DFT results

| Crystal | Space group | System | Method | Remark | Result |
|---|---|---|---|---|---|
| Hf3Ir5B2 | P4/mbm | r2SCAN structure | LAK + Boltzmann transport with a constant mean free path | not checked against measurements | transverse orbital magnetoresistance Δρ/ρ (averaged over three axes, with field times mean free path at 100 T nm) 0.94 %; transverse orbital magnetoresistance Δρ/ρ (averaged over three axes, with field times mean free path at 1000 T nm) 63 %; longitudinal orbital magnetoresistance Δρ/ρ (averaged over three axes, with field times mean free path at 100 T nm) 0.45 %; longitudinal orbital magnetoresistance Δρ/ρ (averaged over three axes, with field times mean free path at 1000 T nm) 18 % |
| aqueous half-reaction [Co(HO2)(H2O)5]²⁺ + e⁻ ⇌ [Co(HO2)(H2O)5]⁺ | - | ligand, in any protonation state: peroxide | PBE0-D3(BJ)/SMD//B3LYP-D4 with no outer waters and a literature proton hydration energy | the same calculation in ωB97M-V/SMD missed its lab check; the method's mean absolute error on like measurements is 0.38 V; a ligand is largely a radical, so the oxidation state is only formal | standard reduction potential vs SHE 0.92 V |